{"compound": "gaseous GaBr3(CO)", "system": "name: tribromo(carbonyl)gallium", "method": "G0W0@ωB97X-D3(BJ)//ωB97X-D3(BJ)", "remark": "not checked against measurements", "binding energy of occupied level 2 counted down from the HOMO, degenerate levels counted once [eV]": 11.0, "binding energy of occupied level 3 counted down from the HOMO, degenerate levels counted once [eV]": 11.3, "binding energy of occupied level 4 counted down from the HOMO, degenerate levels counted once [eV]": 12.5, "binding energy of occupied level 5 counted down from the HOMO, degenerate levels counted once [eV]": 14.4, "binding energy of occupied level 6 counted down from the HOMO, degenerate levels counted once [eV]": 17.3, "binding energy of occupied level 7 counted down from the HOMO, degenerate levels counted once [eV]": 18.4}
{"compound": "gaseous Sn(NHMe)(NEtMe)", "system": "name: (ethylmethylamido)(methylamido)tin", "method": "G0W0@ωB97X-D3(BJ)//ωB97X-D3(BJ)", "remark": "not checked against measurements", "binding energy of occupied level 2 counted down from the HOMO, degenerate levels counted once [eV]": 8.9, "binding energy of occupied level 3 counted down from the HOMO, degenerate levels counted once [eV]": 8.9, "binding energy of occupied level 4 counted down from the HOMO, degenerate levels counted once [eV]": 11.2, "binding energy of occupied level 5 counted down from the HOMO, degenerate levels counted once [eV]": 12.3, "binding energy of occupied level 6 counted down from the HOMO, degenerate levels counted once [eV]": 12.9, "binding energy of occupied level 7 counted down from the HOMO, degenerate levels counted once [eV]": 13.2}
{"compound": "gaseous ZnCl(OEt)", "system": "name: chloro(ethoxo)zinc", "method": "G0W0@ωB97X-D3(BJ)//ωB97X-D3(BJ)", "remark": "not checked against measurements", "binding energy of occupied level 2 counted down from the HOMO, degenerate levels counted once [eV]": 10.7, "binding energy of occupied level 3 counted down from the HOMO, degenerate levels counted once [eV]": 11.8, "binding energy of occupied level 4 counted down from the HOMO, degenerate levels counted once [eV]": 13.1, "binding energy of occupied level 5 counted down from the HOMO, degenerate levels counted once [eV]": 13.7, "binding energy of occupied level 6 counted down from the HOMO, degenerate levels counted once [eV]": 14.6, "binding energy of occupied level 7 counted down from the HOMO, degenerate levels counted once [eV]": 15.6}
{"compound": "gaseous SnF4(AsH3)", "system": "name: (arsine)tetrafluorotin", "method": "G0W0@ωB97X-D3(BJ)//ωB97X-D3(BJ)", "remark": "not checked against measurements", "binding energy of occupied level 2 counted down from the HOMO, degenerate levels counted once [eV]": 14.4, "binding energy of occupied level 3 counted down from the HOMO, degenerate levels counted once [eV]": 14.8, "binding energy of occupied level 4 counted down from the HOMO, degenerate levels counted once [eV]": 15.4, "binding energy of occupied level 5 counted down from the HOMO, degenerate levels counted once [eV]": 16.1, "binding energy of occupied level 6 counted down from the HOMO, degenerate levels counted once [eV]": 16.1, "binding energy of occupied level 7 counted down from the HOMO, degenerate levels counted once [eV]": 18.6}
{"compound": "gaseous Mg(OH)(Me-amd)", "system": "name: (N,N'-dimethylacetamidinato)(hydroxo)magnesium", "method": "G0W0@ωB97X-D3(BJ)//ωB97X-D3(BJ)", "remark": "not checked against measurements", "binding energy of occupied level 2 counted down from the HOMO, degenerate levels counted once [eV]": 10.1, "binding energy of occupied level 3 counted down from the HOMO, degenerate levels counted once [eV]": 10.5, "binding energy of occupied level 4 counted down from the HOMO, degenerate levels counted once [eV]": 11.0, "binding energy of occupied level 5 counted down from the HOMO, degenerate levels counted once [eV]": 11.7, "binding energy of occupied level 6 counted down from the HOMO, degenerate levels counted once [eV]": 13.6, "binding energy of occupied level 7 counted down from the HOMO, degenerate levels counted once [eV]": 14.0}
{"compound": "gaseous GaMe2(NEt2)", "system": "name: (diethylamido)dimethylgallium", "method": "G0W0@ωB97X-D3(BJ)//ωB97X-D3(BJ)", "remark": "not checked against measurements", "binding energy of occupied level 2 counted down from the HOMO, degenerate levels counted once [eV]": 9.9, "binding energy of occupied level 3 counted down from the HOMO, degenerate levels counted once [eV]": 10.4, "binding energy of occupied level 4 counted down from the HOMO, degenerate levels counted once [eV]": 12.1, "binding energy of occupied level 5 counted down from the HOMO, degenerate levels counted once [eV]": 12.4, "binding energy of occupied level 6 counted down from the HOMO, degenerate levels counted once [eV]": 12.9, "binding energy of occupied level 7 counted down from the HOMO, degenerate levels counted once [eV]": 13.7}
{"compound": "gaseous GaCl(NMe2)2", "system": "name: chlorobis(dimethylamido)gallium", "method": "G0W0@ωB97X-D3(BJ)//ωB97X-D3(BJ)", "remark": "not checked against measurements", "binding energy of occupied level 2 counted down from the HOMO, degenerate levels counted once [eV]": 9.0, "binding energy of occupied level 3 counted down from the HOMO, degenerate levels counted once [eV]": 11.2, "binding energy of occupied level 4 counted down from the HOMO, degenerate levels counted once [eV]": 11.6, "binding energy of occupied level 5 counted down from the HOMO, degenerate levels counted once [eV]": 11.8, "binding energy of occupied level 6 counted down from the HOMO, degenerate levels counted once [eV]": 12.0, "binding energy of occupied level 7 counted down from the HOMO, degenerate levels counted once [eV]": 13.2}
{"compound": "gaseous ZnMe(Me-amd)", "system": "name: (N,N'-dimethylacetamidinato)(methyl)zinc", "method": "G0W0@ωB97X-D3(BJ)//ωB97X-D3(BJ)", "remark": "not checked against measurements", "binding energy of occupied level 2 counted down from the HOMO, degenerate levels counted once [eV]": 9.3, "binding energy of occupied level 3 counted down from the HOMO, degenerate levels counted once [eV]": 10.1, "binding energy of occupied level 4 counted down from the HOMO, degenerate levels counted once [eV]": 11.4, "binding energy of occupied level 5 counted down from the HOMO, degenerate levels counted once [eV]": 13.0, "binding energy of occupied level 6 counted down from the HOMO, degenerate levels counted once [eV]": 13.5, "binding energy of occupied level 7 counted down from the HOMO, degenerate levels counted once [eV]": 14.0}